Computed values

- Y3Ni3Si (Cmcm): r²SCAN energy of formation -0.6 eV/atom
- Tb-Co-Al compound Tb2Co2Al (Immm): r²SCAN bulk modulus 83 GPa
- strontium lanthanum gallium oxide (SrLaGaO4) (P212121): r²SCAN net moment 0.0 μB/atom
- Sc2Rh3Au3 (P4mm): r2SCAN+rVV10 bulk modulus 175 GPa
- GdCu2Zn (P63/mmc): r²SCAN volume 17 Å³/atom
- β-Li3PO4 (Pmn21): r²SCAN depth of the self-trapped hole's level 2.61 eV, hole self-trapping energy 0.95 eV
- niobium carbide (Nb2C) (P-3m1): r²SCAN energy of formation -0.6 eV/atom; vs experiment: Nb2C (cph metal sublattice): formation enthalpy -195 kJ/mol (298 K)
- ordered Sn0.5Ge0.5O2 (I41md): r²SCAN density 6.58 g/cm³, energy above competing phases 48 meV/atom, cohesive energy 4.84 eV/atom
- zinc tantalum nitride (ZnTa2N4) (Cc), treated as non-magnetic: r²SCAN calculated band gap 1.4 eV
- As2SO6 (P21212): HSE calculated least direct gap 6.01 eV
- Ca4Zr4Ge7O24(CO4) (P1): HSE net moment 0.0 μB/atom
- sodium aluminum arsenide (Na3AlAs2) (Ibam), (010) slab: r²SCAN surface energy 0.3 J/m2
- barium chromium oxide (BaCr2O4) (Pmmn): r²SCAN net moment 0.0 μB/atom
- Bi3SbS6 (P21/m), V_S^0 defect, S-rich: r2SCAN+rVV10 defect formation energy 1.5 eV
- AlIr2O6 (P321): r²SCAN volume 10 Å³/atom
- silver zinc aluminum telluride (AgZn2AlTe4) (I-4): r2SCAN+rVV10 volume 29 Å³/atom
- tin rhenium oxide (Sn11ReO24) (Pmmm): HSEsol energy of formation -1.7 eV/atom
- ordered In0.5Al0.5N (Pmc21), P_i defect: r2SCAN, against HSE06's band edges defect's acceptor level, above the valence-band top 2.50 eV
- uranium aluminum silicide (U2Al3Si) (R-3m): r²SCAN states at Fermi level 0.557 per eV per atom
- strontium lanthanum platinum phosphide (SrLaPt2P2) (P-6m2): r²SCAN density 8.68 g/cm³, energy above competing phases 1 meV/atom, cohesive energy 5.38 eV/atom, states at Fermi level 0.23 per eV per atom
- NaSbO2 (C2/c): HSE calculated least direct gap 2.38 eV, calculated band gap with spin-orbit coupling 2.33 eV
- ZnNiGeO4 (P4122), (001) slab: the study of adsorption in HSE06+D4 (starting from r2SCAN's structures) adsorption energy of OH by HSE06+D4 1.02 eV
- ScTi4N4 (I4/m): r²SCAN energy of formation -1.8 eV/atom
- Cs4Sc3InP8S28 (C2): HSEsol energy of formation -0.9 eV/atom